Simulation summary

reaction Ta(OH)4(g) + e⁻ → Ta(OH)3⁺(g) + OH(g) + 2e⁻ by r2SCAN-D4//ωB97X-D3(BJ) (remark: not checked against measurements) => thermochemical threshold energy at 0 K 10.71 eV
amorphous Ga-Zn-O with Ga:Zn = 5:1, 10 O atoms (those within 4 Å of the defect) at an O vacancy (charge +2; the missing O was bonded to 3 Ga and 1 Zn; nearest metals Ga at 1.9 Å, Zn at 2.4 Å, Ga at 2.4 Å, Ga at 2.5 Å and Ga at 3.2 Å) by DFT (r2SCAN) (remark: not checked against measurements; a learned potential made the glass; without the cell's charged background, about 0.2 eV higher per unit of positive charge) => mean initial-state O 1s binding-energy shift (relative to the same atoms without the defect) 0.44 eV
product complex of the gas-phase reaction Hf(N(CH3)2)3Cp + Si(OH)(NH2)3 → Hf(OSi(NH2)3)(N(CH3)2)2Cp + HN(CH3)2, singlet; second reactant: a molecular model of a silanol on nitride; surface modeled: silicon nitride by ωB97X-D3(BJ) => H-N distance (bond that the reaction forms) 1.02 Å, H-N Mayer bond order (bond that the reaction forms) 0.92
acid dissociation [Ag(C2H3N3)(H2O)2]⁺(aq) ⇌ [Ag(C2H2N3)(H2O)](aq) + H2O + H⁺(aq), ligand, in any protonation state: 1,2,4-triazole by r2SCAN-D4/SMD//B3LYP-D4 with 12 explicit outer waters (remark: the same calculation in ωB97M-V/SMD missed its lab check; the method's mean absolute error on like measurements is 2.6 log units) => pKa at 25 °C 2.4
electron-impact ion-pair formation from gas-phase SiF3(NH3) producing SiF3⁻ and NH3⁺ by B2GP-PLYP-D3(BJ)//ωB97X-D3(BJ) (remark: not checked against measurements) => thermochemical threshold energy at 0 K 8.14 eV
gaseous RuH(PF3)3⁺, singlet, cation of: hydridotris(trifluorophosphine)ruthenium by ωB97X-D3(BJ) => Hirshfeld charge on the Ru atom 0.27 e, Hirshfeld charge on the H atom -0.02 e, Hirshfeld charge on each trifluorophosphine ligand 0.25 e
hcp/bcc Ti(0001)/Mo(110) heterointerface, the lowest in energy of 3 small samples, listed from the bottom up, matched at 14:15 surface cells, strained by up to 0.7%, close-packed rows parallel, with about 25% of the atoms exchanged at random between the two interfacial planes by DFT (r2SCAN) (remark: the mixing is imposed, and needn't be stable) => shortest Ti-Mo distance (between the lower Ti and the upper Mo) 2.54 Å
bare W(110), reaction C6H18NSi2* + H2O → SiMe3(NHSiMe3) + OH* at a full inhibitor layer of hexamethyldisilazane (bound by SiMe3(NHSiMe3) → Si2C6H18N* + ½ H2; 2.0 per nm²), 1.48 nm² cell by rev-vdW-DF2//r2SCAN+rVV10 (remark: r2SCAN+rVV10 missed its lab check on layers' densities and losses; a higher saddle may lie on the way; includes a rearrangement of the surface; some of the layer's molecules broke further as it was packed) => activation barrier (from the adsorbed state) 0.80 eV
body-centered cubic Nb, interstitial oxygen atom, at the global minimum of its migration energy profile by DFT (r2SCAN) (remark: the same calculation in PBEsol missed its lab check) => lowest principal value of the elastic dipole (positive if it expands the crystal) 6.0 eV, middle principal value of the elastic dipole (positive if it expands the crystal) 6.0 eV, highest principal value of the elastic dipole (positive if it expands the crystal) 13.4 eV
Ga2O3 with an amorphous structure, Ga atom (neighbours O at 1.89, 1.93, 1.94 and 1.99 Å; H at 1.62 Å; nearest metal Ga at 2.78 Å; 1.62 Å from the defect) at an O vacancy holding one H (charge 0; as H on metal; the missing O was bonded to 3 Ga; nearest metals Ga at 1.8 Å, Ga at 2.0 Å, Ga at 2.2 Å, Ga at 3.2 Å and Ga at 3.3 Å) by HSE06 on r2SCAN geometries (remark: not checked against measurements; a learned potential made the glass; this method's Ga and In couplings were 30 to 70% too small in two measured radicals; the isotropic part lacks core polarization; this form is never the stable one in HSE06) => isotropic ⁶⁹Ga hyperfine coupling 441 MHz, principal ⁶⁹Ga hyperfine value (smallest in size) 425 MHz, principal ⁶⁹Ga hyperfine value (middle in size) 425 MHz, principal ⁶⁹Ga hyperfine value (largest in size) 474 MHz
non-crystalline InGaZnO4 formed by cooling at 270 kelvin per picosecond, O atom (neighbours Ga at 1.96 Å (which has 4 O), Zn at 2.04 Å (4 O), Zn at 2.05 Å (4 O), In at 2.12 Å (5 O); 2.32 Å from the defect) at an O vacancy (charge +2; the missing O was bonded to 2 In and 1 Zn; nearest metals Zn at 2.0 Å, In at 2.5 Å, In at 2.6 Å, Zn at 2.8 Å and Zn at 3.0 Å) by LAK ΔSCF on r2SCAN geometries (remark: not checked against measurements; a learned potential made the glass; includes a lasting rearrangement of the glass; without the cell's charged background, about 0.2 eV higher per unit of positive charge) => core-level O 1s binding-energy shift (relative to its element's mean in the defect-free film) 0.76 eV
CH3C(CH2)CH3* → CH3CCH3* + CH2* on Si-terminated tetragonal WSi2(112) by harmonic transition-state theory on RPBE//rev-vdW-DF2 => log10 of the forward rate constant in s⁻¹ (200 °C) -2.6, log10 of the forward rate constant in s⁻¹ (300 °C) 0.2, log10 of the forward rate constant in s⁻¹ (400 °C) 2.2, log10 of the reaction probability per collision from the gas (300 °C) -15.7
surface reaction CH3NC(CH3)NCH2_ads → CH3NC(CH3)NCH_ads + H_ads on CoSi(100), Co/Si termination by rev-vdW-DF2 (remark: not checked against measurements) => reaction energy (each species adsorbed separately) 0.49 eV
a-Al2O3-coated SnO(001), O atom (bonded to 4 Sn at 2.19 to 2.25 Å; 2.9 Å into the SnO from the interface) in a stack by PBEsol ΔSCF on HSE06+D3(BJ) geometries (remark: atoms' shifts narrowly missed their lab check; one small model of the interface) => core-level O 1s binding-energy shift (relative to the mean line inside the SnO) -0.08 eV, initial-state part of the O 1s shift (relative to the mean line inside the SnO) -0.12 eV, final-state (screening) part of the O 1s shift (relative to the mean line inside the SnO) 0.04 eV
reaction CHOH(a) → HCO(a) + H(a) on PtSi(011), Si termination, b < a < c axis convention by harmonic transition-state theory on RPBE//rev-vdW-DF2 => log10 of the forward rate constant in s⁻¹ (200 °C) 9.8, log10 of the forward rate constant in s⁻¹ (300 °C) 10.3, log10 of the forward rate constant in s⁻¹ (400 °C) 10.6, log10 of the backward rate constant in s⁻¹ (300 °C, per site at unit coverages) 4.5
pseudomorphic Ni/Os(0001) by DFT-PBEsol (remark: the same calculation in r2SCAN+rVV10 missed its lab check on wetting) => energy per atom to add monolayer 1 from the unstrained bulk metal (negative if it wets) -0.14 eV, energy per atom to add monolayer 2 from the unstrained bulk metal 0.27 eV, energy per atom to add monolayer 3 from the unstrained bulk metal 0.28 eV, change in surface energy from the first monolayer, against the bulk metal -0.35 J/m², binding energy per atom of the first monolayer against free atoms (positive if bound) 5.60 eV, energy per atom to bury the first monolayer under the substrate's top layer 0.68 eV